NaAgLi2S2 (P-4m2)
functional: LAK
E_mix (ref. NaLiS and AgLiS, both F-43m): 0.055 meV/atom

NaAg3Li4S4 (P-43m)
functional: HSEsol
remark: doubtful: it includes the strain energy of another functional's geometry
E_mix (ref. NaLiS and AgLiS, both F-43m): 1.374 meV/atom